When Al2 O1 Y6 (Fm3̄m) is calculated with PET-OMAD-S (machine-learned potential), the compression modulus is 64 GPa.